Calculated properties

Q: What does optB88-vdW give for C₇H₄BrNS (space group P2₁) (remark: doubtful)?
A: The mh* (harmonic average over directions) is 5.352 m_0.